Simulation summary

Calculations on V$_6$PN$_2$ in P-31m (P-31m order with 33% unlike pairs) with DFT-PBEsol (remark: doubtful: it includes the strain energy of another functional's geometry) yield a relative energy E$_{rel}$ (reference: P312 ordering) of -22.84 meV per atom.
Calculations on Nb$_6$CN$_2$ in P-31m (P-31m order with 33% unlike pairs) with LAK (remark: doubtful: it includes the strain energy of another functional's geometry) yield a relative energy E$_{rel}$ (reference: P312 ordering) of 6.195 meV per atom.